First-principles data

Crystal & Symmetry & Functional & Result \\
\hline
AgS & Cmcm & GGA-PBE & volume 23 Å³ per atom \\
KIrSnH6 & R3m & G0W0 with spin-orbit coupling & computed bandgap energy 3.0 eV \\
orthorhombic MgGeN2 & Pna21 & r²SCAN & heat of formation -0.7 eV atom⁻¹ \\
orthorhombic KCuZnHfSe4 & Ama2 & r²SCAN+rVV10 & conduction-band effective mass 0.75 m_0 \\